Within HISS, H-decorated O vacancy near the interface of amorphous Al2O3 on amorphous SiO2 (in the amorphous Al2O3, 1.2 Å away from interface 2) (remark: one site in one model; a metastable level in HSE06; the passivant doesn't stay bonded at the defect; includes a wider rearrangement of the stack; the same calculation in HSE06 missed its lab check) is found to have a transition level above valence band of amorphous Al2O3 (+2/+1) of 2.14 eV.
Within HSE06, interstitial Ag near the interface of amorphous Al2O3 on amorphous InGa3Zn2O8 (1.5 Å into the amorphous InGa3Zn2O8 from interface 2, bonded to 4 O at charge +3, bonded to 3 O + 1 Zn at charge +1) (remark: one site in one model; the glass itself may hold the carrier; includes a wider rearrangement of the stack; the defect moves or rebonds away from this site; not converged with the cell's size) is found to have a transition level above valence band of amorphous Al2O3 (+2/+1) of 0.42 eV and a transition level below conduction band of amorphous Al2O3 (+2/+1) of 5.02 eV.
Within HSE06, interstitial C near the interface of Al2O3 on 4H-SiC(0001) (4.0 Å into the amorphous Al2O3 from interface 2, the C face, (000-1), of 4H-SiC against Al2O3, bonded to 1 Al + 2 O at charge +2, bonded to 5 Al at charge -4) (remark: one site in one model; a metastable level; the glass itself may hold the carrier; includes a wider rearrangement of the stack; not converged with the cell's size; its depth differs with its charge; this method missed its lab check) is found to have a transition level above valence band of amorphous Al2O3 (-2/-3) of 4.39 eV and a transition level below conduction band of amorphous Al2O3 (-2/-3) of 1.05 eV.